[r2SCAN+rVV10] IrNi2Te6 (C2/m, No. 12): exfoliation energy normalised by in-plane area = 37.0 meV/Å^2, exfoliation energy = 162 meV/atom, single-layer electronic density of states at the Fermi energy = 0.25 per eV per atom, single-layer work function Φ = 4.84 eV, monolayer thickness between outermost atomic centers = 2.89 Å
[r2SCAN+rVV10] In2MgS4 (P-1, No. 2): exfoliation energy normalised by in-plane area = 16.0 meV/Å^2, exfoliation energy = 30 meV/atom, IE (monolayer) = 6.79 eV, depth of the monolayer conduction band minimum below the vacuum level = 4.36 eV
[r2SCAN+rVV10] Y(SeH)Se (Pmn21): exfoliation energy normalised by in-plane area = 16.5 meV/Å^2, exfoliation energy = 48 meV/atom, IE (monolayer) = 6.25 eV, depth of the monolayer conduction band minimum below the vacuum level = 4.13 eV
[r2SCAN+rVV10] Mg(SH)Cl (P63mc): exfoliation energy normalised by in-plane area = 19.3 meV/Å^2, exfoliation energy = 61 meV/atom, vacuum level difference between the two sides of the monolayer = 2.33 eV, monolayer thickness between outermost atomic centers = 3.94 Å, layer strain upon isolation from the bulk = -0.2 %
[r2SCAN+rVV10] Ga2Se5 (C2/m, No. 12): exfoliation energy normalised by in-plane area = 17.6 meV/Å^2, exfoliation energy = 71 meV/atom, IE (monolayer) = 5.64 eV, depth of the monolayer conduction band minimum below the vacuum level = 3.90 eV
[r2SCAN+rVV10] HfP2O6F2 (P-3m1): exfoliation energy normalised by in-plane area = 17.4 meV/Å^2, exfoliation energy = 41 meV/atom, IE (monolayer) = 8.30 eV, depth of the monolayer conduction band minimum below the vacuum level = 2.72 eV
[r2SCAN+rVV10] HfNI (R-3m, No. 166): exfoliation energy normalised by in-plane area = 18.7 meV/Å^2, exfoliation energy = 37 meV/atom, IE (monolayer) = 5.32 eV
[r2SCAN+rVV10] Bi4Se3S3 (Pmc21): exfoliation energy normalised by in-plane area = 30.3 meV/Å^2, exfoliation energy = 139 meV/atom, rigid-layer exfoliation energy = 41.6 meV/Å^2
[r2SCAN+rVV10] CdMg2Cl6 (C2/m, No. 12): exfoliation energy normalised by in-plane area = 11.4 meV/Å^2, exfoliation energy = 45 meV/atom, IE (monolayer) = 8.30 eV, depth of the monolayer conduction band minimum below the vacuum level = 3.08 eV
[r2SCAN+rVV10] MnBaC (P4/nmm, No. 129): exfoliation energy normalised by in-plane area = 63.0 meV/Å^2, exfoliation energy = 132 meV/atom, rigid-layer exfoliation energy = 76.6 meV/Å^2, single-layer electronic density of states at the Fermi energy = 0.47 per eV per atom, single-layer work function Φ = 3.15 eV
[r2SCAN+rVV10] ordered GeSe0.5S0.5 (P21/m, No. 11): exfoliation energy normalised by in-plane area = 30.1 meV/Å^2, exfoliation energy = 126 meV/atom, IE (monolayer) = 5.25 eV, depth of the monolayer conduction band minimum below the vacuum level = 3.39 eV
[r2SCAN+rVV10] Zr3IBr7 (P3m1): exfoliation energy normalised by in-plane area = 11.7 meV/Å^2, exfoliation energy = 51 meV/atom, vacuum level difference between the two sides of the monolayer = 0.16 eV, M_tot (monolayer) = 2 μB per formula unit
[r2SCAN+rVV10] Rh2CuF11 (Iba2, No. 45): exfoliation energy normalised by in-plane area = 11.9 meV/Å^2, exfoliation energy = 30 meV/atom, IE (monolayer) = 8.86 eV, depth of the monolayer conduction band minimum below the vacuum level = 8.68 eV, M_tot (monolayer) = 4 μB per formula unit
[r2SCAN+rVV10] HfScTe4 (P2/m, No. 10): exfoliation energy normalised by in-plane area = 22.3 meV/Å^2, exfoliation energy = 102 meV/atom, single-layer electronic density of states at the Fermi energy = 0.28 per eV per atom, single-layer work function Φ = 5.78 eV, monolayer thickness between outermost atomic centers = 3.60 Å
[r2SCAN+rVV10] Rb2ZrBr8 (C2/m): exfoliation energy normalised by in-plane area = 7.2 meV/Å^2, exfoliation energy = 51 meV/atom, exfoliation energy from a more stable stacking = 9.6 meV/Å^2, IE (monolayer) = 7.21 eV
[r2SCAN+rVV10] Cr3Nb5Se20 (Pm): exfoliation energy normalised by in-plane area = 25.7 meV/Å^2, exfoliation energy = 68 meV/atom, single-layer electronic density of states at the Fermi energy = 0.20 per eV per atom, vacuum level difference between the two sides of the monolayer = 0.07 eV, M_tot (monolayer) = 8.98 μB per formula unit
[r2SCAN+rVV10] SnTiTe4 (P2/m, No. 10): exfoliation energy normalised by in-plane area = 19.2 meV/Å^2, exfoliation energy = 90 meV/atom, exfoliation energy from a more stable stacking = 19.7 meV/Å^2, single-layer electronic density of states at the Fermi energy = 0.33 per eV per atom, single-layer work function Φ = 5.35 eV
[r2SCAN+rVV10] CrPdSe4 (C2/m, No. 12): exfoliation energy normalised by in-plane area = 28.4 meV/Å^2, exfoliation energy = 109 meV/atom, rigid-layer exfoliation energy = 37.9 meV/Å^2, exfoliation energy from a more stable stacking = 29.1 meV/Å^2, single-layer electronic density of states at the Fermi energy = 0.36 per eV per atom
[r2SCAN+rVV10] PdSnTe4 (P2/m): exfoliation energy normalised by in-plane area = 30.1 meV/Å^2, exfoliation energy = 150 meV/atom, single-layer work function Φ = 5.02 eV, monolayer thickness between outermost atomic centers = 3.33 Å, repeat distance per layer in the bulk = 5.47 Å
[r2SCAN+rVV10] TiCrTe4 (C2/m, No. 12): exfoliation energy normalised by in-plane area = 21.8 meV/Å^2, exfoliation energy = 90 meV/atom, single-layer electronic density of states at the Fermi energy = 0.30 per eV per atom, single-layer work function Φ = 5.28 eV, M_tot (monolayer) = 2.67 μB per formula unit
[r2SCAN+rVV10] BiAsSe (C2/m, No. 12): exfoliation energy normalised by in-plane area = 28.5 meV/Å^2, exfoliation energy = 78 meV/atom, single-layer work function Φ = 4.81 eV, monolayer thickness between outermost atomic centers = 7.16 Å, repeat distance per layer in the bulk = 10.10 Å
[r2SCAN+rVV10] Sr2CN2I2 (C2/m, No. 12): exfoliation energy normalised by in-plane area = 11.3 meV/Å^2, exfoliation energy = 35 meV/atom, IE (monolayer) = 6.88 eV
[r2SCAN+rVV10] AlGa2Te3 (C2/m, No. 12): exfoliation energy normalised by in-plane area = 14.0 meV/Å^2, exfoliation energy = 56 meV/atom, IE (monolayer) = 5.26 eV, depth of the monolayer conduction band minimum below the vacuum level = 3.36 eV
[r2SCAN+rVV10] CuSbSe2 (R3m): exfoliation energy normalised by in-plane area = 22.3 meV/Å^2, exfoliation energy = 75 meV/atom, single-layer electronic density of states at the Fermi energy = 0.20 per eV per atom, monolayer band overlap = 0.40 eV, vacuum level difference between the two sides of the monolayer = 0.25 eV
[r2SCAN+rVV10] MoVTe4 (Cm, No. 8): exfoliation energy normalised by in-plane area = 26.5 meV/Å^2, exfoliation energy = 99 meV/atom, single-layer electronic density of states at the Fermi energy = 0.36 per eV per atom, vacuum level difference between the two sides of the monolayer = 0.06 eV, monolayer thickness between outermost atomic centers = 4.08 Å
[r2SCAN+rVV10] GdSbBr6 (C2, No. 5): exfoliation energy normalised by in-plane area = 10.6 meV/Å^2, exfoliation energy = 58 meV/atom, IE (monolayer) = 7.02 eV
[r2SCAN+rVV10] Bi2Sr2Te5 (P-3m1, No. 164): exfoliation energy normalised by in-plane area = 18.4 meV/Å^2, exfoliation energy = 36 meV/atom, IE (monolayer) = 5.95 eV
[r2SCAN+rVV10] ZrTeSe2 (P21/m): exfoliation energy normalised by in-plane area = 21.7 meV/Å^2, exfoliation energy = 57 meV/atom, IE (monolayer) = 5.12 eV
[r2SCAN+rVV10] RhS2Br12 (R-3m, No. 166): exfoliation energy normalised by in-plane area = 10.4 meV/Å^2, exfoliation energy = 75 meV/atom, single-layer electronic density of states at the Fermi energy = 0.65 per eV per atom, single-layer work function Φ = 6.69 eV
[r2SCAN+rVV10] BiSbF8 (P21/m, No. 11): exfoliation energy normalised by in-plane area = 25.1 meV/Å^2, exfoliation energy = 59 meV/atom, IE (monolayer) = 9.73 eV
[r2SCAN+rVV10] C9H4ClErN2O8 (P-1, No. 2) (remark: 4f levels left out): exfoliation energy normalised by in-plane area = 31.7 meV/Å^2, exfoliation energy = 35 meV/atom, IE (monolayer) = 5.15 eV, depth of the monolayer conduction band minimum below the vacuum level = 1.51 eV, monolayer thickness between outermost atomic centers = 17.55 Å
[r2SCAN+rVV10] Sb3SI4Cl3 (P3m1, No. 156): exfoliation energy normalised by in-plane area = 9.9 meV/Å^2, exfoliation energy = 53 meV/atom, exfoliation energy from a more stable stacking = 10.5 meV/Å^2